Simulation summary

* α-cristobalite SiO2(101) with 2.4 OSiMe3 and 2.4 OH per nm², reaction O-H* + HfCl4 → O-HfCl3* + HCl (first ligand exchange), A = 1.63 nm² per surface cell: ωB97M-V//r²SCAN+rVV10 (remark: r2SCAN+rVV10 missed its lab check on barriers) activation barrier (from the adsorbed state) 0.78 eV, transition-state energy (relative to the separated reactants) -0.35 eV, reverse barrier (from the adsorbed products) 0.36 eV, overall barrier (largest rise from any state to a later one, desorption included) 0.85 eV
* otherwise H-passivated Si(001)-2×1 surface, reaction Cl* + H* → HCl(g) (recombinative desorption) at the two atoms of one dimer (Si-Cl and Si-H), A = 2.36 nm² per surface cell: HSE06-D3(BJ)//r²SCAN+rVV10 (remark: r2SCAN+rVV10 missed its lab check on barriers; no saddle was found) activation barrier 3.02 eV